Simulation summary

1. monoclinic CaCr2Se4 (P2/m): r2SCAN E_f -1.23 eV atom⁻¹
2. triclinic GaNiO3 (P-1): r2SCAN+U net magnetic moment μ 0.00 Bohr magnetons per atom
3. monoclinic P5Y (P21/m): derived from r2SCAN and from AFQMC on cohesion (with the RPA's size correction) volumetric cohesive energy from auxiliary-field quantum Monte Carlo 0.2108 eV/Å³
4. orthorhombic O3SmV, bands: r2scan: r2SCAN bandwidth W of the frontier d states 1.87 eV, maximum hopping amplitude t_max of the frontier d bands 0.226 eV, variation in orbital energy among the frontier d orbitals 0.17 eV
5. trigonal Al3Ca3O14SbSi2 (P321): r2SCAN density 3.66 g/cc, ΔE vs. competing phases 3 meV/atom, atomization energy per atom 6.07 eV atom⁻¹
6. Sn3S4 (C2/m): HSE06 calculated direct band gap 1.95 eV, calculated Eg^SOC 1.86 eV
7. cubic CTh2 (Fd-3m), spin-unpolarized: r2SCAN E_f -0.25 eV atom⁻¹
8. alpha-AlLiO2 (R-3m): QSGW with the vertex vertex-corrected QSGW band gap 10.58 eV, smallest direct gap in vertex-corrected quasiparticle self-consistent GW 10.68 eV